formula	system	theory	remark	result
amorphous InGaZnO_x (In/Ga/Zn molar ratio 1/4/1)	O atom (bonded to 2 In and 1 Ga; 3.92 Å from the defect) at an O vacancy holding one H (charge +1; as H on metal; the missing O was bonded to 1 In and 2 Ga; nearest metals Ga at 1.7 Å, Ga at 1.9 Å, In at 2.2 Å, Ga at 3.4 Å and In at 3.4 Å)	LAK on r2SCAN geometries	such values missed their lab check; a learned potential made the glass	¹⁷O quadrupolar coupling constant C_Q 4.13 MHz
the reaction CH3O* → CH3* + O* on Si-terminated C49-TiSi2(021) (axes a < c < b)	-	RPBE//rev-vdW-DF2	-	transition-state energy relative to the adsorbed reactant 1.52 eV
wurtzite AlN co-doped with Ga (4.17% of cation sites) and La (4.17% of cation sites)	no applied stress, one SQS realization with cell contents Al44Ga2La2N48	r2SCAN+rVV10	-	mean BEC of Al perpendicular to c 2.56 e; average Born effective charge of Al along the c axis 2.71 e; mean BEC of Ga perpendicular to c 2.59 e; average Born effective charge of Ga along the c axis 2.57 e; mean BEC of La perpendicular to c 3.76 e; average Born effective charge of La along the c axis 3.85 e
amorphous InGaZnO4	H atom (neighbours Ga at 1.66 Å (which has 3 O), Zn at 1.86 Å (3 O); nearest O at 2.74 and 2.77 Å) at an O vacancy holding one H (charge +1; as H on metal; the missing O was bonded to 1 In, 1 Ga and 1 Zn; nearest metals Ga at 2.0 Å, Zn at 2.0 Å, In at 2.5 Å, Zn at 3.2 Å and In at 3.4 Å)	HSE06 on r2SCAN geometries	such values missed their lab check, which had only other elements; a learned potential made the glass	²H quadrupole coupling constant C_Q 0.051 MHz; EFG tensor asymmetry 0.54